DFT results

| Formula | Space group | Case | Method | Density of states within about 0.2 eV of the Fermi level [states/eV per atom] |
|---|---|---|---|---|
| Ti3WRu4 | R-3m | (11-20) surface, 10.8 Å film | WC | 0.642 |